Task: estimate the r2SCAN+rVV10//rev-vdW-DF2 result for Si2H6* dissociation to 2 SiH3* on Mo(110) pre-covered with 8.0 O atoms/nm² (simulation cell of 1.12 nm² in the surface plane) (remark: the same calculation in rev-vdW-DF2 missed its lab check on clean surfaces' barriers; the layer rearranges into a higher form than its reference, and a lower one may exist; an adsorbed state may be short-lived).
Answer: reverse activation barrier from the separately adsorbed products 1.02 eV